{"compound": "Ti3Nb2B6", "space_group": "Cmmm", "system": "(010) surface plane", "method": "RPBE", "ΔE_O (RPBE) [eV]": -1.80}